Calculated properties

DFT-PBEsol run on AlBCaO6Sn (R3) finished: maximum phonon frequency at Γ (simulation cell) = 1084 cm-1
PET-OMat-S (machine-learned potential) run on C2GeRe4SiY2 (Amm2) (remark: doubtful: the cell and its end members may not have kept one structure) finished: ΔE_mix vs. Cmcm YRe2SiC and Cmcm YRe2GeC = -1.156 meV/atom